Calculated properties

MgCd2SSe2 (Cmc21)
functional: PET-OMat-S (machine-learned potential)
Hill-averaged shear modulus GH: 16.00 GPa
isotropic Young's modulus in the Voigt–Reuss–Hill (VRH) scheme: 43.12 GPa
Poisson's ratio νH in the Hill approximation: 0.348
polycrystalline P-wave velocity: 3.938 km s⁻¹
isotropic aggregate VS: 1.903 km s⁻¹
θD from elastic constants: 210.9 K

Ba3Zn2Ge2 (Immm)
functional: PET-MAD-S 1.6 (machine-learned potential)
Hill-averaged shear modulus GH: 19.51 GPa
isotropic Young's modulus in the Voigt–Reuss–Hill (VRH) scheme: 49.17 GPa
Poisson's ratio νH in the Hill approximation: 0.260
polycrystalline P-wave velocity: 3.374 km s⁻¹
isotropic aggregate VS: 1.921 km s⁻¹
θD from elastic constants: 202.7 K

FePd6Sb (P4/mmm)
functional: PET-OMat-S (machine-learned potential)
Hill-averaged shear modulus GH: 50.08 GPa
isotropic Young's modulus in the Voigt–Reuss–Hill (VRH) scheme: 135.1 GPa
C11: 199.2 GPa
C12: 126.9 GPa
C13: 124.4 GPa
C33: 192.6 GPa

Co5Ga3 (Cmmm)
functional: PET-OMat-S (machine-learned potential)
Hill-averaged shear modulus GH: 61.75 GPa
isotropic Young's modulus in the Voigt–Reuss–Hill (VRH) scheme: 165.5 GPa
Poisson's ratio νH in the Hill approximation: 0.340
polycrystalline P-wave velocity: 5.349 km s⁻¹
isotropic aggregate VS: 2.634 km s⁻¹
θD from elastic constants: 387.3 K

Mg2SnS4 (I-42m)
functional: PET-MAD-S 1.6+D3(BJ) (machine-learned potential)
Hill-averaged shear modulus GH: 14.36 GPa
isotropic Young's modulus in the Voigt–Reuss–Hill (VRH) scheme: 37.56 GPa
C11: 42.97 GPa
C12: 21.39 GPa
C13: 30.91 GPa
C33: 43.92 GPa

VRu7 (Fm-3m)
functional: r2SCAN
Hill-averaged shear modulus GH: 170.9 GPa
isotropic Young's modulus in the Voigt–Reuss–Hill (VRH) scheme: 434.7 GPa
C11: 459.1 GPa
C12: 245.9 GPa
C44: 234.7 GPa
Poisson's ratio νH in the Hill approximation: 0.271

Ni2Cu3Pt3Al2 (Pm)
functional: EAM (force field)
remark: doubtful: it relaxed to a cell whose proportions differ from the given one's by over 8%
Hill-averaged shear modulus GH: 43.79 GPa
isotropic Young's modulus in the Voigt–Reuss–Hill (VRH) scheme: 119.7 GPa
Poisson's ratio νH in the Hill approximation: 0.366
polycrystalline P-wave velocity: 4.133 km s⁻¹
isotropic aggregate VS: 1.897 km s⁻¹
θD from elastic constants: 271.2 K

HfZr5N6 (P-62m), on the lattice of HfZr5O6
functional: SevenNet-0 (machine-learned potential)
Hill-averaged shear modulus GH: 61.52 GPa
isotropic Young's modulus in the Voigt–Reuss–Hill (VRH) scheme: 167.8 GPa
C11: 250.4 GPa
C12: 165.5 GPa
C13: 157.3 GPa
C33: 437.8 GPa